According to HSE06 hybrid DFT, F on O's site in ZrSiO4 (I41/amd) (charge 0, spin 1/2, about Cs symmetry, nucleus: O with 1 Si at 1.63 Å and 2 Zr at 2.20 to 2.26 Å, 2.26 Å from the atom with the most spin) (remark: this charge is never the stable one; the sign means little, as η is near 1) has a quadrupole coupling eQVzz/h of ¹⁷O of 2.93 MHz and a field-gradient asymmetry η of 0.96.

At the optB88-vdW//rev-vdW-DF2 level, (CH3)2NNH2(a) → CH3N(CH2)NH2(a) + H(a) on the Mo(110) surface with a preadsorbed iodine density of 5.3 atoms/nm² (in-plane cell area 1.12 nm²) (remark: the same calculation in rev-vdW-DF2 missed its lab check on clean surfaces' barriers; the barrier may be too high, as the path starts above the reactants' lowest state; any barrier to entering the layer is left out) shows an energy of the transition state relative to the gas-phase reactant of -0.06 eV.

According to rev-vdW-DF2, the band of the O-H stretch of weakly hydrogen-bonded OH bonded to Ga and W (one mode per cell) at the reacting site after the step O-H* + WF6 → O-WF5* + HF on amorphous InGaZnO4 with 6.9 OH per nm² (1.2 nm² cell) (remark: not checked against measurements; one small patch, and a learned potential made the glass; the product may have lower forms) has an infrared intensity (per cell, field normal to the surface) of 53 km/mol.

According to r2SCAN meta-GGA, the B_{Mg}–V_{O} complex in rock-salt MgO (charge +2, Cs symmetry, local vibrational mode: the 3rd highest of 4, mostly of atoms other than the defect's B) has a share of the mode's kinetic energy (on an O 1.41 Å from the defect's B, the higher in share of 2 such) of 0.32, a share of the mode's kinetic energy (on an O 1.41 Å from the defect's B, the lower in share of 2 such) of 0.32, a share of the mode's kinetic energy (on an O 1.40 Å from the defect's B) of 0.32 and a share of the mode's kinetic energy (on the defect's B) of 0.02.

At the HSE06 on r2SCAN geometries level, an O atom (neighbours In at 2.06 Å (which has 4 O), In at 2.10 Å (6 O), In at 2.23 Å (5 O); 2.81 Å from the defect) at interstitial H (charge -1; as H on metal; nearest metals Zn at 1.6 Å, In at 1.9 Å, Ga at 3.4 Å, Zn at 3.5 Å and Zn at 3.5 Å) in amorphous In-Ga-Zn oxide (In:Ga:Zn = 2:1:2) (remark: such values missed their lab check; a learned potential made the glass; usually not the lowest form at this charge) shows a quadrupole coupling C_Q of ¹⁷O of 2.89 MHz and a field-gradient asymmetry η of 0.17.

At the PBEsol (partly with r2SCAN force constants) + T-matrix level, Pt_{C} in 3C-SiC (F-43m, cubic) (neutral charge state) (remark: not checked against measurements; from a small supercell, whose images affect the defect strongly) shows a lowest resonant phonon-scattering frequency (sharp or broad, from the scattering phase shifts) of 2.7 THz.

According to PBE0-D3(BJ)//ωB97X-D3(BJ), the gas-phase dissociative electron attachment e⁻ + Nb(O)Et3 → NbEt3 + O⁻ (remark: not checked against measurements) has a thermochemical threshold energy at 0 K of 6.25 eV.

At the r2SCAN meta-GGA level, an O atom (bonded to 3 In; 2.57 Å from the defect) at interstitial H (charge -1; as a hydroxyl; nearest metals In at 2.4 Å, In at 2.5 Å, Zn at 2.6 Å, Zn at 2.8 Å and In at 3.0 Å) in amorphous In-Zn mixed oxide with a molar In-to-Zn ratio of 1:3 (remark: not checked against measurements; a learned potential made the glass; it may ionize in a larger cell; metals trap two of the electrons, and in HSE06 such forms are almost never as stable as charge +1; without the cell's charged background, about 0.2 eV higher per unit of positive charge; with the core hole its sign may differ) shows an initial-state O 1s binding-energy shift (relative to its element's mean in the defect-free film) of -0.43 eV and an initial-state O 1s binding-energy shift (relative to the same atom without the defect) of -0.11 eV.

At the r2SCAN+rVV10 level, a 2-atom aluminum nucleus on the clean RuO2(110) surface (unreacted adsorbed state) (remark: this method missed its lab check; rests on an intact structure that is metastable against reacting with the surface; the slab's magnetism may be an artefact; the heaped form may be barely stable, or a saddle) shows an energy of the heaped or upright form less the flat-lying form of 3.70 eV.

According to r2SCAN meta-GGA, an H atom (neighbours Ga at 1.55 Å (which has 3 O), In at 2.09 Å (3 O); nearest O at 2.81 and 2.84 Å) at an O vacancy holding one H (charge -1; as H on metal; the missing O was bonded to 1 In, 1 Ga and 1 Zn; nearest metals Ga at 1.7 Å, In at 2.2 Å, Zn at 2.4 Å, Zn at 3.1 Å and Zn at 3.2 Å) in amorphous In-Ga-Zn oxide (In:Ga:Zn = 1:1:2) (remark: such values missed their lab check, which had only other elements; a learned potential made the glass; it may ionize in a larger cell; metals trap two of the electrons, and in HSE06 such forms are almost never as stable as charge +1) has a quadrupole coupling C_Q of ²H of 0.095 MHz and a field-gradient asymmetry η of 0.04.

According to HSE06-D3(BJ)//r2SCAN+rVV10, the reaction GeCl2(g) + Cl* → GeCl3* (insertion in a surface bond) at a surface Ge atom on Cl-covered Ge(001)-2×1 (2.56 nm² cell) (remark: not checked against measurements) has an adsorption energy before reaction (negative if bound) of -0.44 eV and a reaction energy (from the separated reactants to the product) of -0.98 eV.

At the B2GP-PLYP-D3(BJ)//ωB97X-D3(BJ) level, the gas-phase dissociative ionization e⁻ + SbCl2(NEtMe) → SbCl(NEtMe) + Cl⁺ + 2 e⁻ (remark: not checked against measurements) shows a thermochemical threshold energy at 0 K of 16.36 eV.

At the RPBE on r2SCAN geometries level, a single interstitial Mg atom in a-Ti42C17N41 (geometry-optimized from the largest cavities, site average) (remark: not checked against measurements; a learned potential made the glass) shows a solution energy (against bulk Mg) of -0.41 eV.

At the PBE0-D3(BJ)//ωB97X-D3(BJ) level, the reactant complex of the gas-phase abstraction Ru(cymene)(chd) + CH3 → Ru(cyclo[C(CH(CH3)2)CHCHC(CH2)CHCH])(chd) + CH4 (doublet; chd: 1,3-cyclohexadiene, cymene: p-cymene) (remark: not checked against measurements) shows an enthalpy at 298 K relative to the separated reactants of -5.0 kJ/mol.

At the rev-vdW-DF2 level, the reaction NH* + O* → OH* + N* on Al/Ru-terminated RuAl(110) (remark: this method missed its lab check) shows an activation barrier from the separately adsorbed reactants of 1.42 eV.

According to r2SCAN+rVV10, the reaction Sn-O + NH3 → Sn-NH2 + H-O of one molecule with one Sn-O bond in amorphous-phase ZnSnO3 (for cleavage of one typical Sn–O bond of length 2.06 Å, Sn center bound to 6 O, departing O bound to 2 Zn and 2 Sn, angles at O of 91°, 98° and 104° to the bond) (remark: a learned potential made the glass; other bonds change too; includes a lasting rearrangement of the glass) has a zero-point correction to the energy of the molecule beside the bond before it reacts (relative to the free gas and the empty glass) of 0.17 eV.

At the HSE06 on r2SCAN geometries level, an O atom (bonded to 3 Ga; 2.90 Å from the defect) at an O vacancy (charge 0; the missing O was bonded to 3 Ga; nearest metals Ga at 1.5 Å, Ga at 1.7 Å, Ga at 2.5 Å, Ga at 3.3 Å and Ga at 3.5 Å) in In-Ga-Zn oxide (amorphous, 1:4:1 metal atomic ratio) (remark: such values missed their lab check; a learned potential made the glass) shows a quadrupole coupling C_Q of ¹⁷O of 4.54 MHz.

At the r2SCAN+rVV10 on rescaled rev-vdW-DF2 geometries level, Ir substituting for one W atom at a depth of 5.1 Å in Si-terminated tetragonal WSi2(112) (remark: the same calculation in rev-vdW-DF2 missed its lab check on pure metals) shows a substitution energy (Ir taken from solid Ir, W returned to solid W) of 0.10 eV.

According to DFT-LDA, Ruddlesden-Popper Sr5Ti4O13 with 1 Hf for Ti in 2 formula units (stress-free, space group C2, the ideal Ruddlesden-Popper cell's axes a ≤ b) (remark: the same calculation in r2SCAN+rVV10 missed its lab check; functionals disagree on whether it's polar) has a soft-mode frequency along a of 77 cm-1, a soft-mode frequency along b of 77 cm-1, a soft-mode frequency along c of 196 cm-1, a soft-mode share of the ionic permittivity along a of 0.13, a soft-mode share of the ionic permittivity along b of 0.13 and a soft-mode share of the ionic permittivity along c of 0.18.

According to HSE06 ΔSCF, an In atom (bonded to 5 O at 2.06 to 2.19 Å; 3.3 Å from the defect's centre; 1.3 Å into the amorphous In2O3 from the interface) at an O vacancy with 2 La in place of 2 Hf beside it (charge 0; 1.6 Å into the amorphous HfO2 from the interface) in a stack of a-HfO2 on a-In2O3 (remark: atoms' shifts narrowly missed their lab check; one small model of the interface; includes a wider rearrangement of the stack) has a core-level In 3d binding-energy shift (relative to the mean line inside the amorphous In2O3 without the defect) of 0.32 eV.

At the G0W0@ωB97X-D3(BJ)//ωB97X-D3(BJ) level, gaseous Nb(O)Me (name: methyloxoniobium) (remark: not checked against measurements) shows a binding energy of occupied level 1 (counted from the highest, with levels of like energy grouped) of 7.4 eV, a binding energy of occupied level 2 (counted from the highest, with levels of like energy grouped) of 7.7 eV, a binding energy of occupied level 3 (counted from the highest, with levels of like energy grouped) of 9.9 eV, a binding energy of occupied level 4 (counted from the highest, with levels of like energy grouped) of 12.0 eV, a binding energy of occupied level 5 (counted from the highest, with levels of like energy grouped) of 12.2 eV and a binding energy of occupied level 6 (counted from the highest, with levels of like energy grouped) of 13.7 eV.

At the r2SCAN meta-GGA level, O-substituted 4H-SiC (P63mc, 6.25% of C atoms replaced, dopant density 3.0×10²¹ cm⁻³) (ordered neutral dopant array, h-type site with 4 silicon neighbours, undoped r2SCAN cell, mirror (m) site symmetry, no spin-orbit coupling) (remark: not checked against measurements; the structure may be peculiar to so small a cell; another form is close in energy, and other methods may prefer it) shows a theoretical mean energy of the impurity band in the gap (above the valence band edge) of 1.31 eV, a theoretical bottom of the impurity band in the gap (above the valence band edge) of 0.28 eV, a theoretical top of the impurity band in the gap (above the valence band edge) of 1.81 eV, a filling of the impurity band in the gap of 100 %, a share on O of the impurity band in the gap of 6 % and a share on O's neighbors of the impurity band in the gap of 44 %.

According to r2SCAN on HSE06 geometries, F on O's site next to O on N's site in Si2N2O (Cmc21) (charge +1, spin 1/2, about C1 symmetry, nucleus: O with 3 Si at 1.72 to 1.86 Å, part of the defect, 1.86 Å from the atom with the most spin) (remark: this charge is never the stable one) has a quadrupole coupling eQVzz/h of ¹⁷O of 5.75 MHz and a net spin on the atom (in its Voronoi cell) of 0.108 electrons.

According to r2SCAN on r2SCAN+rVV10 geometries, 2H-WSe2 (P63/mmc) with V on 12.5% of the W sites (2.0×10²¹ cm⁻³) (bulk layered crystal, periodic array of neutral dopants, at the undoped r2SCAN+rVV10 lattice) (remark: the same calculation in HSE06 missed its lab check) has a change from spin-orbit coupling in the optical effective mass (undoped host with as many holes in rigid bands) of 9 %.

At the HSE06 hybrid DFT level, interstitial H near the HfO2–InAs(001) interface (In-terminated InAs) (4.7 Å into the amorphous HfO2 from interface 2, the lower cation-terminated (001) face of InAs against HfO2, bonded to 1 O at charge +1, bonded to 2 Hf at charge -1) (remark: one site in one model; one charge is only metastable; this method missed its lab check; includes rebonding) shows a mass-weighted displacement ΔQ between the charge states (0/-1) of 9.5 amu^½ Å.

At the PBEsol ΔSCF on r2SCAN+rVV10 geometries level, an O atom (in C5H5F3O2; bonded to H and C; donating an H bond to O) of reacted trifluoroacetylacetone (enol) (turned into C6H8F3O2 (with CH3 from the slab, on Si)) on trimethylsilylated α-cristobalite SiO2(101) (2.4 OSiMe3/nm², 2.4 OH/nm²) (adsorbate coverage of 0.61 per nm²) (remark: its lab check passed, but had no case like this; one of several forms of this termination; other products may be lower) shows a core-level O 1s binding energy (from the vacuum level of the adsorbate-free surface, calibrated to one measured line) of 538.10 eV and a core-level O 1s binding-energy shift (relative to the substrate's own line) of 0.88 eV.

According to r2SCAN ΔSCF on r2SCAN+rVV10 geometries, a W atom (in F4W; bonded to 4 F, and to 2 O of the surface) of the adsorbed product of the step WF5* → WF4* + F* (earlier: WF6 dissociates at its bond to F) on bare wurtzite ZnO(10-10) (coverage 0.75 per nm²) (remark: not checked against measurements; the product may have lower forms; less sure, as electrons probably drifted into a level that the hole pulls down; less sure for a transition metal in a compound) has a core-level W 4f7/2 binding-energy shift (relative to W bonded to 6 F in gaseous WF6) of -4.42 eV and a final-state (screening) part of the W 4f7/2 shift (relative to W bonded to 6 F in gaseous WF6) of -2.45 eV.

At the harmonic transition-state theory on RPBE//rev-vdW-DF2 level, the reaction CH3NH* → CH2NH* + H* on Pt(111) shows a log10 of the forward rate constant in s⁻¹ (200 °C) of 8.0, a log10 of the forward rate constant in s⁻¹ (300 °C) of 8.9, a log10 of the forward rate constant in s⁻¹ (400 °C) of 9.6 and a log10 of the backward rate constant in s⁻¹ (300 °C, per site at unit coverages) of 8.1.

At the rev-vdW-DF2 level, the dissociation of adsorbed SiH3N(CH3)2 into adsorbed N(CH3)2 and SiH3 on Si-terminated NbSi2(10-12) with 16.3 preadsorbed F atoms per nm² (in-plane cell area 1.53 nm²) (remark: this method missed its lab check on clean surfaces' barriers; the layer has a lower arrangement that the search missed; a structure isn't fully relaxed; the surface itself rearranges; the layer rearranges into a higher form than its reference, and a lower one may exist; may include a further rebuilding of the surface; the barrier may be too low, as DFT didn't follow the whole path) shows an energy of the transition state relative to the gas-phase reactant of 1.82 eV.

According to harmonic transition-state theory on r2SCAN+rVV10//rev-vdW-DF2, the reaction Si2H6* → SiH3SiH2* + H* on Si-terminated NiSi2(111) precovered with 7.8 CO per nm² (in-plane cell area 1.15 nm²) (remark: the same calculation in rev-vdW-DF2 missed its lab check on clean surfaces' barriers; the surface itself rearranges; the layer rearranges into a lower form than its reference; the layer has a lower arrangement that the search missed; counts from the reactant's rearranged layer; the top may be too high, as its layer is in a higher form than the reactant's; the layer is metastable; only an estimate, as no saddle converged) has a log10 of the forward rate constant in s⁻¹ (200 °C) of 5.6, a log10 of the forward rate constant in s⁻¹ (300 °C) of 6.7 and a log10 of the forward rate constant in s⁻¹ (400 °C) of 7.4.

At the r2SCAN+rVV10//rev-vdW-DF2 level, H2(ads) → 2 H(ads) on Si-terminated Mo3Si(110), Cl precoverage 8.9 nm⁻² (in-plane cell area 1.35 nm²) (remark: the same calculation in rev-vdW-DF2 missed its lab check on clean surfaces' barriers; the saddle has no imaginary mode on a rigid slab; the saddle is mainly another motion than the bond's breaking) shows an activation barrier from the adsorbed reactant of 0.45 eV, a reverse activation barrier from the separately adsorbed products of 1.17 eV and an energy of the transition state relative to the gas-phase reactant of 0.41 eV.

At the HSE06-D3(BJ)//r2SCAN+rVV10 level, the etch step *In + *OH + HF(g) → *In-F + H2O(g) (HF turning OH into H2O; once the site has reacted with 1 HF) on bare (111) surface of cubic bixbyite In2O3 (simulation cell of 1.78 nm²) shows a theoretical gap of the thin slab with its surface states (before the step) of 2.36 eV, a highest occupied level of the slab (before the step, relative to vacuum) of -7.10 eV, a lowest unoccupied level of the slab (before the step, relative to vacuum) of -4.73 eV, a theoretical gap of the thin slab with its surface states (after the step, with any gaseous product gone) of 2.36 eV, a highest occupied level of the slab (after the step, with any gaseous product gone, relative to vacuum) of -7.36 eV and a lowest unoccupied level of the slab (after the step, with any gaseous product gone, relative to vacuum) of -5.00 eV.